First-principles data

(0 0 1) BaSnO2 surface (P2_1/c), O-terminated, with Ba2Sn2O2 beneath, from the bulk band edges / r²SCAN / electron affinity 1.56 eV
(1 0 1) chalcopyrite CuBSe2 surface, Se-terminated, with B beneath, from the bulk band edges / r²SCAN / ionization energy 5.18 eV